Calculated properties

We ran r2SCAN on monoclinic Sr2CuIn3 (space group Cm) and found that its absorption of a small sphere in water (400 to 700 nm) is 18 μm²/μm³ and its absorption of a small sphere in water (700 to 1350 nm) is 5.3 μm²/μm³.
We ran r2SCAN on spinel CdCr2S4 (space group Fd-3m) and found that its effective density of valence states at 300 K is 7.1e+20 per cm³, its distance to the next valence band of its spin is 0.00 eV and its distance to the valence top of the other spin is 0.12 eV.